We ran HSE06 on cubic Mg4TeSe3 [Pm-3m, cubic] (remark: doubtful: it includes the strain energy of another functional's geometry) and found that its energy of mixing from MgSe and MgTe in the Fm-3m structure is 46.30 meV/atom.